Computed values

the reaction of the F⁻ ion with Si(SiH<sub>3</sub>)<sub>3</sub>-H (a cluster model of Si) in water that breaks the Si-H bond (6 added explicit waters, c(etchant) = 1 mol/L, along the associative path) was studied in LC-ωPBE-D3(BJ)/SMD//B3LYP-D4 (remark: this method missed its lab check), where its largest free energy barrier at 25 °C measured from the reactants or any preceding minimum equals 119.9 kJ/mol and its base-10 logarithm of the per-bond Eyring rate in s⁻¹ at 25 °C and an etchant concentration of 1 mol L⁻¹ equals -8.2.

Ge-Ge bond cleavage in Ge(GeH<sub>3</sub>)(OH)F-GeH<sub>3</sub> (a cluster model of germanium) by HF<sub>2</sub>⁻ in aqueous solution (3 added explicit waters, c(etchant) = 1 mol/L, along the associative path) was studied in LC-ωPBE-D3(BJ)/SMD//B3LYP-D4 (remark: this method missed its lab check; ωB97M-V's barriers for Ge and SiGe are far above those from measured etch rates), where its largest free energy barrier at 25 °C measured from the reactants or any preceding minimum equals 145.4 kJ/mol and its base-10 logarithm of the per-bond Eyring rate in s⁻¹ at 25 °C and an etchant concentration of 1 mol L⁻¹ equals -12.7.

the reaction of H<sub>3</sub>O⁺(aq) with the Ga<sub>2</sub>O<sub>3</sub> model cluster Ga(OH)F(H<sub>2</sub>O)-OGa(OH)<sub>2</sub>(H<sub>2</sub>O) that hydrolyzes the Ga–O bond (hydrolysis in 1 M etchant with 3 extra explicit solvent waters) was studied in LC-ωPBE-D3(BJ)/SMD//B3LYP-D4 (remark: this method missed its lab check; the metal has fewer neighbors than in many solids, so may react far more easily than its film; the metal may hold too few waters; ωB97M-V's barriers on metals are below measured ones; forms with a further bridge, which can be much lower, were left out), where its largest free energy barrier at 25 °C measured from the reactants or any preceding minimum equals 51.5 kJ/mol and its base-10 logarithm of the per-bond Eyring rate in s⁻¹ at 25 °C and an etchant concentration of 1 mol L⁻¹ equals 3.8.

Within PBE0-D3(BJ)/SMD//B3LYP-D4, the aqueous cleavage of the Si-C bond of SiF3-C2H5 (a cluster model of a low-k film, as made or after a plasma) by OH⁻ (3 further explicit waters, etchant at 1 mol/L, an alternative to the lowest path found, associative path) (remark: this method missed its lab check) is found to have a largest free energy barrier at 25 °C measured from the reactants or any preceding minimum of 142.2 kJ/mol.